Simulation summary

According to PET-OMat-S (machine-learned potential), AlN(11-20) surface (4.7 Å thick) has a specific surface energy of 2.31 J m-2. Measurements on Ag (Fm-3m) find a work function of 4.64 eV. According to DFT-PBEsol, dhcp Ag(0001) surface (4.7 Å thick) has a work function of 4.70 eV. According to DFT (LDA), matlockite-type BaFCl(100) surface (11.1 Å thick) (remark: doubtful: it includes the strain energy of another functional's geometry) has a specific surface energy of 0.56 J m-2. According to DFT-PBEsol, the neutral V_Cu defect in SrCuP (#194) (relative to the pure elements, supercell of 24 atoms) has a formation energy of 0.71 eV. At the PET-OMAD-S (machine-learned potential) level, CrB-type YSi(100) surface (6.4 Å thick) shows a specific surface energy of 1.55 J m-2. According to DFT-PBE, a thin (100)-oriented layer of CoAl6 (~9 Å thick ({310} of the parent cubic lattice)) has a cell parameter a of 3.910 Å, a lattice parameter b of 6.172 Å, an average nearest-neighbor distance ⟨d_NN⟩ of 2.483 Å and an out-of-plane distance between the outermost atoms of 7.610 Å. At the DFT-r2SCAN level, BaCuF4(010) surface (#36) (21.4 Å thick) shows a total magnetic moment per atom of 0.17 μ_B/atom. According to PET-OMat-S (machine-learned potential), the neutral Hf_i defect in Hf4ZrC5 (#12) (relative to the pure elements, supercell of 30 atoms) has a formation energy of 9.99 eV. At the DFT-r2SCAN level, AgTlSe(010) surface (#62) (6.9 Å thick) shows a specific surface energy of 0.29 J m-2. According to DFT-PBE, CdSb(001) surface (#61) (13.1 Å thick) has an average nearest-neighbor distance ⟨d_NN⟩ of 2.828 Å, a z_max − z_min of the slab's atomic positions of 10.89 Å and a shortest interatomic distance d_min of 2.793 Å. In experiments on TiO2 (rutile, P42/mnm), the mean surface energy is 2.2 J/m² (anhydrous surface). At the PET-MAD-S 1.6 (machine-learned potential) level, the (010) surface of TiO2 (Pnma) (7.4 Å film) shows a specific surface energy of 0.61 J m-2. According to SevenNet-0 (machine-learned potential), the (11-20) surface of PtAgCu3 (R3m) (6.8 Å film) has a specific surface energy of 1.37 J m-2. At the DFT-PBE level, Cd5ZnO6 (#12) shows a formation energy per atom of -1.02 eV/atom. At the DFT-r2SCAN level, the (100) surface of In2Ga3Sb5 (Imm2) (8.9 Å film) shows a specific surface energy of 0.49 J m-2. According to DFT-PBEsol, BaSrCa2Ti4O12 (I4/mmm) (remark: doubtful) has a hole effective mass (harmonic mean over directions) of 1.135 mₑ. According to DFT (LDA), MnCoSi(010) surface (#62) (3.5 Å thick) has a work function of 4.81 eV. At the DFT-PBEsol level, Al4GeO8 (#12) shows a hole effective mass (harmonic mean over directions) of 3.972 mₑ, an arithmetic mean of the Voigt and Reuss shear moduli of 99.66 GPa, a VRH Young's modulus of 252.6 GPa, a ν_VRH of 0.267 and a longitudinal acoustic velocity (polycrystalline average) of 8.911 km s⁻¹. When Mg0.5Zn0.5O (alloy) is measured, the band gap is 4.5 eV (film). At the DFT-PBEsol level, the (010) surface of MgZnO2 (Pmc21) (11.2 Å film) shows a theoretical E_g of 1.73 eV. At the DFT-PBE level, Cs2SnBr2I4 (#44) shows a mean atomic volume of 46.0 Å3/atom. At the DFT-r2SCAN level, MgTaN2 (#123) shows a mean atomic volume of 10.2 Å3/atom. At the PET-OMat-S (machine-learned potential) level, Ta3CN2(010) surface (#40) (4.5 Å thick) shows a specific surface energy of 2.99 J m-2. At the PBE+D3(BJ) level, the Sb_Se defect in PtSSe (#10) (25% Sb substitution) shows an electronic density of states near the Fermi level (within about 0.4 eV) of 0.240 states/eV per atom. According to optB88-vdW, Sc3AlN4(11-20) surface (#166) (7.7 Å thick) has an IP of 3.68 eV. At the PET-OMat-S (machine-learned potential) level, the neutral V_Cu defect (site 2 of 3) in PtCu3Al6 (#156) (relative to the pure elements, supercell of 30 atoms) shows a formation energy of 0.60 eV.